Task: estimate the PBEsol result for WNi2 (space group P6/mmm).
Answer: lowest optical phonon frequency at Γ (imaginary shown as negative) 106.8 cm^-1

Q: What does r2SCAN give for In6Al7 (space group R-3m)?
A: The lowest optical phonon frequency at Γ (imaginary shown as negative) is 22.49 cm^-1.

Task: estimate the PBEsol result for ScAuAgGa (space group F-43m).
Answer: lowest optical phonon frequency at Γ (imaginary shown as negative) 87.61 cm^-1

Q: What does PBEsol give for Ni5O8 (space group C2/m) (remark: not the ground state; doubtful)?
A: The lowest optical phonon frequency at Γ (imaginary shown as negative) is 175.1 cm^-1.

Task: estimate the PET-OMat-S (machine-learned potential) result for RuRhNi2 (space group I-4m2).
Answer: lowest optical phonon frequency at Γ (imaginary shown as negative) 179.1 cm^-1

Q: What does PET-OMAD-S (machine-learned potential) give for Mg3La3Ir2Au (space group P-62m)?
A: The lowest optical phonon frequency at Γ (imaginary shown as negative) is 63.19 cm^-1.

Task: estimate the PET-MAD-S 1.6 (machine-learned potential) result for Sc4Cu2ZnAl (space group R-3m).
Answer: lowest optical phonon frequency at Γ (imaginary shown as negative) 78.64 cm^-1

Q: What does PET-MAD-S 1.6 (machine-learned potential) give for V4Ru4Ir5 (space group I4/m)?
A: The lowest optical phonon frequency at Γ (imaginary shown as negative) is 66.65 cm^-1.